When a Zn atom (with a share of the trapped electrons; neighbours O at 1.95, 1.97 and 2.01 Å; nearest metal Ga at 2.56 Å; 1.66 Å from the defect) at an O vacancy (charge 0; the missing O was bonded to 1 In, 1 Ga and 2 Zn; nearest metals Zn at 1.7 Å, Zn at 1.7 Å, Ga at 1.7 Å, In at 2.4 Å and In at 3.4 Å) in InGaZnO₄ (amorphous, quench rate = 270 K/ps) is calculated with r²SCAN ΔSCF (remark: not checked against measurements; a learned potential made the glass; includes a lasting rearrangement of the glass), the Zn 2p core-level shift (CLS) from the mean Zn binding energy in the pristine film is -0.38 eV.
When the reaction CH3NH2* → CH3* + NH2* on Si-terminated CoSi2(111) is calculated with r²SCAN+rVV10//rev-vdW-DF2 (remark: not checked against measurements), the ΔEr (each adsorbed species calculated separately) is -0.83 eV.
We ran HSE06 on ZrNiSi in Pnma, orthorhombic (r2SCAN structure, axes b < a < c) and found that its ballistic conductance per unit area across the (111) plane is 0.0655 ×10¹⁵ S/m².
When an In dangling bond (backed by two As and two O) near the interface of Al2O3 on In-terminated InAs(001) (1.0 Å into the InAs from interface 1, the upper cation-terminated (001) face of InAs against Al2O3, total charge 0, reaction: In• + H2 → In-H + H) is calculated with HISS + transition-state theory with a kT/h prefactor (remark: one path at one site in one model; the released atom ends up bonded, not free; may include a change elsewhere in the stack; a carrier stays in the bands, so the reacting atoms have another charge; not checked against measurements), the lg(kf/s⁻¹), ZPE-corrected, at 125 °C is -7.0, the lg(kf/s⁻¹), ZPE-corrected, at 400 °C is 1.3, the log10 of the reverse-reaction rate per second with zero-point vibrational energy correction, 125 °C is 1.8 and the log10 of the reverse-reaction rate per second with zero-point vibrational energy correction, 400 °C is 6.5.
We ran PBEsol on r²SCAN+rVV10 geometries on silicon replacing hafnium paired with a vacancy of oxygen at the 180-degree domain wall on (010) in polar orthorhombic (Pca21) Hf₀.₅Zr₀.₅O₂ (with the tetragonal pattern reversed and the polar layers in register, which is locally Pbca, cations ordered in planes that alternate along c, charge 0, defect at (0, 0, 0) and (0.25, -0.25, 0.25) of the non-polar parent's cell, 3-fold O site, one defect per 53 Å² of wall, wall moving with oxygen crossing the cation plane) (remark: not checked against measurements; the defect partly reverses its neighbours; a lower path may be missing; an upper bound) and found that its domain-wall step barrier through the defect, easier direction is 0.385 eV, its domain-wall step barrier through the defect, harder direction is 0.718 eV, its overall migration barrier of the domain wall past the defect in the easier direction is 1.474 eV and its overall energy barrier for the domain wall to pass the defect, harder direction is 1.474 eV.
We ran LAK + Landauer transport on H in fcc Cu (at the Σ3 (112)[1-10] STGB) (interstitial, 1.6 solute atoms per nm²) (remark: the same calculation in r2SCAN missed its lab check on pure metals' clean boundaries; may not be converged) and found that its solute-induced increase in specific grain boundary resistance is 0.046 fΩ m², its resistance–area product (RA) is 0.156 fΩ m², its mean electron reflection probability is 14.9 % and its specific Landauer conductance (per unit area) is 0.9578 ×10¹⁵ S/m².
When a substitutional Cl atom in C in Fd-3m, cubic (charge -1, spin 1, about C2v symmetry, nucleus: Cl with 4 C at 1.73 to 2.08 Å, part of the defect, 2.08 Å from the atom with the most spin) is calculated with HSE06, the ³⁵Cl quadrupole coupling constant is -59.8 MHz, the η is 0.03, the Voronoi spin population of the atom is 0.368 electrons, the PAW-sphere s spin population of the atom is 0.057 electrons, the p contribution to the site's PAW-sphere spin magnetisation is 0.263 electrons and the d-orbital spin population in the atom's PAW sphere is 0.039 electrons.
When vacancy-assisted Co migration in TiN in Fm-3m, cubic (on N's site, paired with a vacancy of N, rich limits set by the pure elements or spontaneous vacancies, ignoring other compounds) is calculated with optB86b-vdW on r²SCAN geometries (remark: the same calculation in r2SCAN missed its lab check; diffusion in real samples may be far faster), the activation energy for diffusion including vacancy formation in the titanium-rich limit is 2.58 eV and the activation energy for diffusion including vacancy formation in the nitrogen-rich limit is 5.10 eV.
When an AbbA CaB-stacked parallel ZrS₂-on-GaSe heterobilayer (sites lettered from the bottom, anions in capitals, strained to a common lattice) is calculated with LDA (remark: not checked against measurements), the E_rel vs. AbbA BcA stacking is 22.40 meV per unit cell, the vertical separation between the closest atomic planes of neighboring layers is 3.027 Å, the out-of-plane potential difference (top minus bottom, in vacuum) is -8.8 mV, the interlayer shear mode of rigid layers is 11.3 cm-1 and the rigid-layer breathing mode frequency is 31.4 cm-1.
When cyclo[CCCCHCHCH](ads) on Mo(321) is calculated with optB88-vdW//rev-vdW-DF2 (remark: the same calculation in rev-vdW-DF2 missed its lab check), the formation energy w.r.t. CH₄(g) + H₂(g) is 5.54 eV.
When a near-interfacial V_Si center in a Si₃N₄-on-Si(001) stack (9.3 Å into the Si from interface 2, at a site bonded to 4 Si) is calculated with HSE06 (remark: one site in one model; a nearby site is lower; a lower state of another sort isn't counted; the defect moves or rebonds away from this site; this method missed its lab check; includes rebonding), the charge transition level above the Si VBM for -1 → -2, at the fixed geometry of the initial charge state is 1.25 eV, the reorganisation energy released in charge state -2 after vertical charge transition from -1 is 0.33 eV, the charge transition level above the Si VBM for -2 → -1, at the fixed geometry of the initial charge state is 0.70 eV, the reorganisation energy released in charge state -1 after vertical charge transition from -2 is 0.22 eV and the ΔQ (-1/-2) is 3.0 amu^½ Å.
We ran transition-state theory on HSE06-D3(BJ)//r²SCAN+rVV10 on butylphosphonic acid adsorbed on a-TiO₂ (4.1 OH/nm²) (1.46 nm² cell) (remark: not checked against measurements; one patch of a glass that a learned potential made) and found that its kB T² d ln k_des/dT for molecular desorption at 250 °C is 2.25 eV, its 150 °C rate constant for desorption as the intact molecule, as log10(k/s⁻¹) is -5.7, its 250 °C rate constant for desorption as the intact molecule, as log10(k/s⁻¹) is -0.5, its 350 °C rate constant for desorption as the intact molecule, as log10(k/s⁻¹) is 2.9 and its 450 °C rate constant for desorption as the intact molecule, as log10(k/s⁻¹) is 5.4.